{"formula": "amorphous Si42.86N57.14", "case": "Ru_Si, avg. over sites", "xc": "HSE", "remark": "this method missed its lab check in oxides; a learned potential made the glass", "vertical transition level (-2 → -1) relative to the valence band maximum [eV]": 1.97, "vertical transition level (-2 → -1), depth below the conduction band minimum [eV]": 2.24}